Simulation summary

Mg2Ni9Ga8 [I4/m] / DFT (r2SCAN) / formation energy -0.35 eV per atom
LaN7Sm2Th4 [P63/mmc] / DFT (r2SCAN) / contrast of the reflectance between polarisations at 633 nm 21 points / redness a* less yellowness b* 39